Computed values

Compound, System, Theory, Remark, Formation energy of the defect in charge state +1 relative to the same site passivated by hydrogen [eV], Formation energy of the defect in charge state 0 relative to the same site passivated by hydrogen [eV], Formation energy of the defect in charge state -1 relative to the same site passivated by hydrogen [eV]
near-interface C dangling bond (C_3 back-bonds) at SiO2/diamond(111), "0.9 Å into the diamond from interface 1, Fermi level at the VBM of diamond, against H2 molecules", HSE06, one site in one model; not checked against measurements, 2.21, 2.23, 5.44
near-interface Ge dangling bond with three Ge back-bonds at GeO2/Ge(111), "0.8 Å into the Ge from interface 2, Fermi level at the VBM of Ge, against H2 molecules", HISS, one site in one model; not checked against measurements, 1.02, 0.92, 1.37